Q: What does r2SCAN give for tetragonal Sc₃Ru₂Au (P4/mmm, no. 123)?
A: The calculated bandgap is 0.00 eV.

Task: estimate the r2SCAN result for a (101)-oriented surface of tetragonal LaInO (P4/nmm, no. 129).
Answer: surface energy per unit area 0.59 J m-2

Q: What does r2SCAN give for orthorhombic AlSiCN (Pmn2₁, no. 31)?
A: The TDDFT reflectance at 58.4 nm is 33.3 %, the TDDFT reflectance at 30.4 nm is 0.72 %, the 1/α at 58.4 nm (TDDFT) is 10.2 nm and the 1/α at 30.4 nm (TDDFT) is 42.5 nm.

Q: What does Boltzmann equation in PET-MAD, on a structure that the potential relaxed and DFT didn't give for orthorhombic Sr₂Si₅N₈ (Pmn2₁, no. 31) (temperature: 300)?
A: The average κL at 300 K (MLIP, BTE) is 3.94 W/m-K, the κL along the highest-κL direction (BTE, MLIP, 300 K) is 4.73 W/m-K, the lattice thermal conductivity along the least conductive direction at 300 K (BTE, machine-learned potential) is 3.52 W/m-K, the lattice thermal conductivity anisotropy ratio κ_max/κ_min at 300 K (BTE, machine-learned potential) is 1.34, the isotopically pure mean κL at 300 K (MLIP, BTE) is 3.98 W/m-K and the MLIP-predicted mean relative line width of the phonon modes at 300 K from the Peierls-Boltzmann equation is 1.84 %.